GaAu₂Ca₈ in Cm, 197Au nuclear gamma resonance (NGR) spectrum; r²SCAN; Mössbauer quadrupole splitting of gold 0.75 mm/s; EFG Vzz (Au) 7.03 ×10²¹ V/m²; gold electric field gradient (EFG) asymmetry parameter 0.24
IrGdSi₃ in I4mm, 193Ir nuclear gamma resonance (NGR) spectrum; r²SCAN; Mössbauer quadrupole splitting of iridium -1.59 mm/s; EFG Vzz (Ir) -10.3 ×10²¹ V/m²; iridium electric field gradient (EFG) asymmetry parameter 0.00
Pt₂IrRh₂Ni₂ in C2/m, 193Ir nuclear gamma resonance (NGR) spectrum; r²SCAN; Mössbauer quadrupole splitting of iridium -0.52 mm/s; EFG Vzz (Ir) -3.05 ×10²¹ V/m²; iridium electric field gradient (EFG) asymmetry parameter 0.84
Zn₃IrNi₂La₃ in P6̄2m, 193Ir nuclear gamma resonance (NGR) spectrum; r²SCAN; Mössbauer quadrupole splitting of iridium -0.08 mm/s
Sc3Au2In2 in Cmmm, 197Au Mössbauer spectrum; r²SCAN; Mössbauer quadrupole splitting of gold 3.76 mm/s; EFG Vzz (Au) 35.4 ×10²¹ V/m²; gold electric field gradient (EFG) asymmetry parameter 0.13
IrNi₃Zr₄ in Pmm2, 193Ir nuclear gamma resonance (NGR) spectrum; r²SCAN; Mössbauer quadrupole splitting of iridium 4.24 mm/s; EFG Vzz (Ir) 25.9 ×10²¹ V/m²; iridium electric field gradient (EFG) asymmetry parameter 0.63
C₁₈H₁₄AuCl₂PSe in P1̄, 197Au nuclear gamma resonance (NGR) spectrum; r2SCAN+rVV10; Mössbauer quadrupole splitting of gold 2.48 mm/s; EFG Vzz (Au) 21.7 ×10²¹ V/m²; gold electric field gradient (EFG) asymmetry parameter 0.69
BiIrTe in P21/c, 193Ir Mössbauer spectrum; r2SCAN+rVV10; Mössbauer quadrupole splitting of iridium -1.02 mm/s; EFG Vzz (Ir) -6.10 ×10²¹ V/m²; iridium electric field gradient (EFG) asymmetry parameter 0.75
Ir₂V₃Nb₃ in R32, 193Ir nuclear gamma resonance (NGR) spectrum; r²SCAN; Mössbauer quadrupole splitting of iridium -0.03 mm/s; EFG Vzz (Ir) -0.22 ×10²¹ V/m²; iridium electric field gradient (EFG) asymmetry parameter 0.00
Y3Mg3PtCuAu in P-6, 197Au Mössbauer spectrum; r²SCAN; Mössbauer quadrupole splitting of gold 2.06 mm/s; EFG Vzz (Au) 19.4 ×10²¹ V/m²; gold electric field gradient (EFG) asymmetry parameter 0.00
Al₇Au₂Ba₃ in R3̄m, 197Au nuclear gamma resonance (NGR) spectrum; r²SCAN; Mössbauer quadrupole splitting of gold -2.01 mm/s; EFG Vzz (Au) -19.0 ×10²¹ V/m²; gold electric field gradient (EFG) asymmetry parameter 0.00
Au₂Cs₆IBr₃ in C2/m, 197Au nuclear gamma resonance (NGR) spectrum; r2SCAN+rVV10; Mössbauer quadrupole splitting of gold 0.09 mm/s; EFG Vzz (Au) 0.77 ×10²¹ V/m²; gold electric field gradient (EFG) asymmetry parameter 0.79
Ga₂IrRu in P4/mmm, 193Ir nuclear gamma resonance (NGR) spectrum; r²SCAN; Mössbauer quadrupole splitting of iridium 1.55 mm/s; EFG Vzz (Ir) 10.1 ×10²¹ V/m²; iridium electric field gradient (EFG) asymmetry parameter 0.00
Ag₅IrLa₆ in Cmmm, 193Ir nuclear gamma resonance (NGR) spectrum; r²SCAN; Mössbauer quadrupole splitting of iridium -0.93 mm/s; EFG Vzz (Ir) -5.38 ×10²¹ V/m²; iridium electric field gradient (EFG) asymmetry parameter 0.88
GaAu₆Ba in R3̄m, 197Au nuclear gamma resonance (NGR) spectrum; r²SCAN; Mössbauer quadrupole splitting of gold -1.67 mm/s; EFG Vzz (Au) -15.6 ×10²¹ V/m²; gold electric field gradient (EFG) asymmetry parameter 0.25
Zn₂Ir₄ZrGe in P4/mmm, 193Ir nuclear gamma resonance (NGR) spectrum; r²SCAN; Mössbauer quadrupole splitting of iridium 1.67 mm/s; EFG Vzz (Ir) 10.6 ×10²¹ V/m²; iridium electric field gradient (EFG) asymmetry parameter 0.41
PdIrTi₂ in P4/mmm, 193Ir nuclear gamma resonance (NGR) spectrum; r²SCAN; Mössbauer quadrupole splitting of iridium 0.72 mm/s; EFG Vzz (Ir) 4.68 ×10²¹ V/m²; iridium electric field gradient (EFG) asymmetry parameter 0.00
AuMg₂Ge in Pmmn, 197Au nuclear gamma resonance (NGR) spectrum; r²SCAN; Mössbauer quadrupole splitting of gold 0.09 mm/s; EFG Vzz (Au) 0.84 ×10²¹ V/m²; gold electric field gradient (EFG) asymmetry parameter 0.07
Ca3Au2Ga4 in C2/m, 197Au Mössbauer spectrum; r²SCAN; Mössbauer quadrupole splitting of gold 4.63 mm/s; EFG Vzz (Au) 43.6 ×10²¹ V/m²; gold electric field gradient (EFG) asymmetry parameter 0.11
LaIr2AlB in Cmcm, 193Ir Mössbauer spectrum; r²SCAN; Mössbauer quadrupole splitting of iridium -2.29 mm/s; EFG Vzz (Ir) -14.9 ×10²¹ V/m²; iridium electric field gradient (EFG) asymmetry parameter 0.08
ZnAu in I4₁/amd, 197Au nuclear gamma resonance (NGR) spectrum; r²SCAN; Mössbauer quadrupole splitting of gold -1.22 mm/s; EFG Vzz (Au) -11.5 ×10²¹ V/m²; gold electric field gradient (EFG) asymmetry parameter 0.00
Hf2Ir2Al in Immm, 193Ir Mössbauer spectrum; r²SCAN; Mössbauer quadrupole splitting of iridium 3.85 mm/s; EFG Vzz (Ir) 21.8 ×10²¹ V/m²; iridium electric field gradient (EFG) asymmetry parameter 0.96
AuAgTiZr in P4mm, 197Au nuclear gamma resonance (NGR) spectrum; r²SCAN; Mössbauer quadrupole splitting of gold -1.82 mm/s; EFG Vzz (Au) -17.1 ×10²¹ V/m²; gold electric field gradient (EFG) asymmetry parameter 0.00
GaIr₂Zr₂ in C2/c, 193Ir nuclear gamma resonance (NGR) spectrum; r²SCAN; Mössbauer quadrupole splitting of iridium 5.65 mm/s; EFG Vzz (Ir) 32.7 ×10²¹ V/m²; iridium electric field gradient (EFG) asymmetry parameter 0.88